Relaxed structures from a DFT study of the reaction Ni(tmeda)* → Ni* + tmeda* on Si-terminated NiSi2(111) precovered with 5.2 Cl per nm²

They can include metastable forms and reference structures, such as a clean host or a free molecule. Learned potentials proposed many of the starting structures, and made any amorphous part.

A slab (Cl6Ni36Si72), relaxed in rev-vdW-DF2 with the first 54 atoms held:
114
Lattice="11.5344 0 0 -5.7672 9.9891 0 0 0 32.5" pbc="T T F"
Si 0 2.22 6
Si 3.845 2.22 6
Si 7.69 2.22 6
Si -1.922 5.55 6
Si 1.922 5.55 6
Si 5.767 5.55 6
Si -3.845 8.879 6
Si 0 8.879 6
Si 3.845 8.879 6
Ni 1.922 1.11 6.785
Ni 5.767 1.11 6.785
Ni 9.612 1.11 6.785
Ni 0 4.44 6.785
Ni 3.845 4.44 6.785
Ni 7.69 4.44 6.785
Ni -1.922 7.769 6.785
Ni 1.922 7.769 6.785
Ni 5.767 7.769 6.785
Si 0 0 7.57
Si 3.845 0 7.57
Si 7.69 0 7.57
Si -1.922 3.33 7.57
Si 1.922 3.33 7.57
Si 5.767 3.33 7.57
Si -3.845 6.659 7.57
Si 0 6.659 7.57
Si 3.845 6.659 7.57
Si 1.922 1.11 9.139
Si 5.767 1.11 9.139
Si 9.612 1.11 9.139
Si 0 4.44 9.139
Si 3.845 4.44 9.139
Si 7.69 4.44 9.139
Si -1.922 7.769 9.139
Si 1.922 7.769 9.139
Si 5.767 7.769 9.139
Ni 0 0 9.924
Ni 3.845 0 9.924
Ni 7.69 0 9.924
Ni -1.922 3.33 9.924
Ni 1.922 3.33 9.924
Ni 5.767 3.33 9.924
Ni -3.845 6.659 9.924
Ni 0 6.659 9.924
Ni 3.845 6.659 9.924
Si 0 2.22 10.709
Si 3.845 2.22 10.709
Si 7.69 2.22 10.709
Si -1.922 5.55 10.709
Si 1.922 5.55 10.709
Si 5.767 5.55 10.709
Si -3.845 8.879 10.709
Si 0 8.879 10.709
Si 3.845 8.879 10.709
Si -1.892 3.313 12.283
Si 1.95 3.312 12.28
Si 5.797 3.313 12.299
Si -3.815 6.643 12.299
Si 0.031 6.64 12.295
Si 3.874 6.643 12.296
Si -5.737 9.975 12.28
Si -1.891 9.972 12.293
Si 1.955 9.973 12.295
Ni 0.032 2.202 13.043
Ni 3.868 2.2 13.036
Ni 7.729 2.201 13.038
Ni -1.886 5.526 13.038
Ni 1.95 5.524 13.036
Ni 5.797 5.533 13.044
Ni -3.815 8.87 13.036
Ni 0.034 8.86 13.038
Ni 3.881 8.869 13.036
Si 5.799 1.098 13.828
Si 3.878 4.421 13.847
Si 7.721 4.423 13.847
Si -1.896 7.749 13.827
Si 1.961 7.748 13.83
Si 5.801 7.752 13.847
Si 1.953 1.093 13.864
Si 9.647 1.092 13.864
Si 0.034 4.419 13.864
Si 0.054 2.191 15.439
Si 3.896 2.188 15.481
Si 7.747 2.189 15.483
Si -1.866 5.518 15.483
Si 1.973 5.517 15.48
Si 5.821 5.52 15.523
Si 0.056 8.848 15.531
Si -3.791 8.853 15.481
Si 3.899 8.854 15.48
Ni 1.97 1.084 16.145
Ni 5.824 1.084 16.073
Ni 9.675 1.085 16.146
Ni 0.055 4.4 16.146
Ni 3.894 4.406 16.109
Ni 7.75 4.407 16.109
Ni -1.871 7.736 16.073
Ni 1.983 7.736 16.077
Ni 5.822 7.746 16.109
Si -1.88 3.307 16.925
Si 1.986 3.307 16.929
Si -5.714 9.948 16.929
Si 5.821 3.294 16.978
Si -3.786 6.634 16.978
Si 0.055 6.639 16.971
Si 3.893 6.633 16.981
Si -1.859 9.954 16.972
Si 1.969 9.954 16.971
Cl 0.051 6.62 19.05
Cl 1.987 9.966 19.05
Cl 5.819 3.309 19.057
Cl -3.798 6.629 19.056
Cl 3.907 6.623 19.059
Cl -1.878 9.966 19.051
